DFT results

With EAM (force field), we obtain for the (100) surface of Pt3Pd2 (C2/m) (8.0 Å film) a surface energy of 2.1 J/m2. Calculations on the (110) surface of Ni3Zn2Ga (P4/mmm) (5.9 Å film) with r2SCAN meta-GGA (remark: doubtful: it includes the strain energy of another functional's geometry) yield a surface energy of 1.7 J/m2.